Simulation summary

Calculations on a neutral Si-site vacancy (site 6 of 7) in GeSi7 [R3m] (32-atom cell, Ge-rich) with LDA (remark: doubtful: it includes the strain energy of another functional's geometry) yield a formation energy of 3.31 eV.
Calculations on a neutral Al self-interstitial in InAlO3 [R3m] (35-atom cell, from the pure elements) with PET-OMat-S (machine-learned potential) yield a formation energy of 2.44 eV.
Calculations on a neutral In self-interstitial in InGaPAs [R3m] (28-atom cell, from the pure elements) with PET-OMAD-S (machine-learned potential) yield a formation energy of 1.99 eV.
Calculations on a neutral O self-interstitial in SnGeO4 [Cmmm] (24-atom cell, from the pure elements) with PBE yield a formation energy of 2.08 eV.